We ran DFT-r2SCAN on Al5P4As (I-4, No. 82) (uniaxial strain ε = -2.4% along [001]) and found that its unit-cell parameter a is 8.787 Å, its length of lattice vector c is 5.376 Å, its ρ is 2.670 g/cm3, its average nearest-neighbor distance is 2.372 Å, its d_min(Al–first shell) is 2.364 Å and its maximum distance from Al to its first-shell neighbors is 2.437 Å. We ran DFT-PBEsol on Pb3Ti2SnO9 (P4mm, No. 99) (biaxially strained by -1.5% in the (001) plane) and found that its volume is 13.1 Å3/atom. When 1T-HfS2 (P-3m1, No. 164) is calculated with GW (G₀W₀@LDA), the calculated lowest direct bandgap is 2.837 eV. When SnGe2Si5 (P3m1, No. 156) (at a pressure of 2 GPa) is calculated with PET-OMat-S (machine-learned potential), the volume is 22.2 Å3/atom. When FePTe3 (C2/m, No. 12) is calculated with rev-vdW-DF2, the average distance from the Te site to its first coordination shell is 2.553 Å. When an isolated sheet of GaS (strained -1.5% along both in-plane axes) is calculated with rev-vdW-DF2, the E(ε) − E(0) is 4.067 meV/atom and the average in-plane stress σ2D (+ tensile, − compressive) is -1.619 N/m. We ran DFT-PBE on Cd2Bi (P63/mmc, No. 194) (remark: doubtful) and found that its D(E) averaged from about 0.2 eV below to about 0.2 eV above EF is 0.504 states/eV per atom. When ThTi2O6 (C2/m) is calculated with DFT-HSE06, the calculated lowest direct bandgap is 4.869 eV. When SrH4O3 (Pmc21) (-0.8% biaxial strain in the (100) plane) is calculated with PBE+D3(BJ), the unit-cell parameter a is 3.692 Å, the lattice parameter b is 6.081 Å, the length of lattice vector c is 6.576 Å, the ρ is 3.141 g/cm3, the average nearest-neighbor distance is 1.196 Å and the d_min(H–first shell) is 0.975 Å. When NaBaIn3P4 (P-43m, No. 215) is calculated with MS2, the calculated lowest direct bandgap is 0.315 eV. When Ge4SSeTe2 (Pm) is calculated with rev-vdW-DF2, the calculated lowest direct bandgap is 0.350 eV. We ran DFT-PBEsol on a sheet of W2MoS6 (-1% biaxial strain in its plane) and found that its electron affinity χ is 3.87 eV.